Task: estimate the optB88-vdW//r2SCAN+rVV10 result for the reaction Hf(NEtMe)4 → Hf(NEtMe)3* + NEtMe* (Hf(NEtMe)4 = tetrakis(ethylmethylamido)hafnium) on bare amorphous Al2O3 (1.11 nm² cell) (remark: r2SCAN+rVV10 missed its lab check on barriers; an unconfirmed saddle; crowded by its periodic images; one patch of a glass that a learned potential made).
Answer: transition-state energy (relative to the separated reactants) -3.46 eV

Task: estimate the optB88-vdW//r2SCAN+rVV10 result for the reaction Mo(C6H6)2 → Mo(C6H6)* + C6H6 on methylated amorphous SiO2 (a model of SiOCH), with 2.8 Si-CH3 and 1.4 OH per nm² (1.45 nm² cell) (remark: r2SCAN+rVV10 missed its lab check on barriers; a lower path may exist; a structure isn't fully relaxed; from a constrained structure, not a true saddle; one patch of a glass that a learned potential made; the slab may have a lower form).
Answer: transition-state energy (relative to the separated reactants) 0.48 eV

Task: estimate the rev-vdW-DF2//r2SCAN+rVV10 result for the reaction [C4H7O2]* + HfCl4 → Cl* + [C4H7O2]HfCl3* at a full inhibitor layer of butanoic acid (bound by nPrCOOH → C4H7O2* + ½ H2; 6.3 per nm²), less one molecule per cell, on Ru(0001) (clean surface) (surface cell area 1.57 nm²) (remark: not checked against measurements; from a constrained structure, not a true saddle; the top may be a constrained point on the way into the layer).
Answer: transition-state energy (relative to the separated reactants) 1.57 eV

Task: estimate the optB88-vdW//r2SCAN+rVV10 result for the reaction [C5HF6O2]* + RuO4 → [C5HF6O2]O2RuO2* at a full inhibitor layer of hexafluoroacetylacetone (enol) (bound by Hhfac + NH2* → C5HO2F6* + NH3; 1.7 per nm²), less one molecule per cell, on a-Si₃N₄ with 4.3 NH₂/nm² and 4.3 NH/nm² (surface cell area 1.16 nm²) (remark: not checked against measurements; its edge-sharing tetrahedra may be unusually reactive; one patch of a glass that a learned potential made; the slab has a lower form).
Answer: transition-state energy (relative to the separated reactants) -0.08 eV, activation barrier (from the adsorbed state) 0.77 eV and reaction energy (from the separated reactants to the adsorbed products) -1.15 eV

Task: estimate the optB88-vdW//r2SCAN+rVV10 result for the reaction Mo(MeCp)(CO)2(NO) → O* + C8H7MoNO2* (Mo(MeCp)(CO)2(NO) = dicarbonyl(methylcyclopentadienyl)(nitrosyl)molybdenum) on Mo(110) (clean surface) (surface cell area 1.12 nm²) (remark: r2SCAN+rVV10 missed its lab check on barriers).
Answer: transition-state energy (relative to the separated reactants) -5.98 eV

Task: estimate the optB88-vdW//r2SCAN+rVV10 result for the reaction Ru(PhEt)(Et-chd) → Ru(PhEt)* + Et-chd* (Ru(PhEt)(Et-chd) = (1-ethyl-1,4-cyclohexadiene)(ethylbenzene)ruthenium) at a full inhibitor layer of acetylacetone (enol) (bound by Hacac → C5H7O2* + ½ H2; 3.4 per nm²) on clean (100)-oriented TiN surface (surface cell area 1.78 nm²) (remark: not checked against measurements; a surface atom is drawn up, over an unknown barrier; from a constrained structure, not a true saddle; its electronic state is in doubt).
Answer: transition-state energy (relative to the separated reactants) 6.03 eV, activation barrier (from the adsorbed state) 6.92 eV and shift of the transition-state energy by the inhibitor (inhibited less uninhibited surface, each at its best site) 6.05 eV

Task: estimate the optB88-vdW//r2SCAN+rVV10 result for the reaction [C2H5O]* + Hf(NMe2)4 → NMe2* + [C2H5O]Hf(NMe2)3 (Hf(NMe2)4 = tetrakis(dimethylamido)hafnium) at a full inhibitor layer of ethanol (bound by EtOH + OH* → C2H5O* + H2O; 5.9 per nm²) on amorphous HfO2 with 6.7 OH per nm² (1.19 nm² cell) (remark: not checked against measurements; from a constrained structure, not a true saddle; one patch of a glass that a learned potential made).
Answer: transition-state energy (relative to the separated reactants) 1.44 eV and activation barrier (from the adsorbed state) 2.53 eV

Task: estimate the r2SCAN+rVV10 result for the reaction Ru(chd)(CO)3 → RuC9H8O3* (in which its Ru-C bond parts; Ru(chd)(CO)3 = tricarbonyl(1,3-cyclohexadiene)ruthenium) on Pt(111) (clean surface) (surface cell area 1.07 nm²) (remark: this method missed its lab check on barriers; its electronic state is in doubt; the saddle may be that of another motion).
Answer: transition-state energy (relative to the separated reactants) -0.80 eV

Task: estimate the RPBE//r2SCAN+rVV10 result for the reaction C2H3O2* + H2O → AcOH + OH* at a full inhibitor layer of acetic acid (bound by AcOH → C2H3O2* + ½ H2; 6.7 per nm²) on bare Cu(111) (1.48 nm² cell) (remark: r2SCAN+rVV10 missed its lab check on layers' densities and losses).
Answer: transition-state energy (relative to the separated reactants) 1.11 eV, reaction energy (from the separated reactants to the adsorbed products) 0.56 eV, reaction energy (from the separated reactants to the separated products) -0.18 eV and desorption energy of the gaseous product -0.74 eV

Task: estimate the rev-vdW-DF2//r2SCAN+rVV10 result for the reaction O-[C5H13O2Si]* + Hf(NMe2)4 → O-Hf(NMe2)3* + [C5H13O2Si]NMe2 (Hf(NMe2)4 = tetrakis(dimethylamido)hafnium) at a full inhibitor layer of trimethoxy(propyl)silane (bound by Si(nPr)(OMe)3 + H* → SiC5H13O2* + CH4O; 2.0 per nm²) on a-WO₃ surface (4.1 OH nm⁻²) representing the native oxide of tungsten (surface cell area 1.46 nm²) (remark: not checked against measurements; from a constrained structure, not a true saddle; one patch of a glass that a learned potential made).
Answer: transition-state energy (relative to the separated reactants) 1.85 eV

Q: What does rev-vdW-DF2//r2SCAN+rVV10 give for the reaction O-[C5H13O2Si]* + MoO2Cl2 → O-MoOCl2(O[C5H13O2Si])* at a full inhibitor layer of trimethoxy(propyl)silane (bound by Si(nPr)(OMe)3 + H* → SiC5H13O2* + CH4O; 2.3 per nm²) on hydroxylated monoclinic ZrO₂(-111) with 4.5 bridging OH nm⁻² (surface cell area 1.33 nm²) (remark: not checked against measurements; from a constrained structure, not a true saddle; the true top may be higher)?
A: The transition-state energy (relative to the separated reactants) is 0.75 eV and the activation barrier (from the adsorbed state) is 0.94 eV.

Task: estimate the r2SCAN+rVV10 result for the reaction Hf(NMe2)4 → C8H23HfN4* + H* (by C-H scission; Hf(NMe2)4 = tetrakis(dimethylamido)hafnium) at a full inhibitor layer of butylamine (bound by BuNH2 → C4H10N* + ½ H2; 6.1 per nm²) on W(110) (clean surface) (surface cell area 1.48 nm²) (remark: not checked against measurements; from a constrained structure, not a true saddle; the inhibitors move aside, over an unknown barrier).
Answer: transition-state energy (relative to the separated reactants) 6.23 eV, activation barrier (from the adsorbed state) 6.84 eV and shift of the transition-state energy by the inhibitor (inhibited less uninhibited surface, each at its best site) 9.85 eV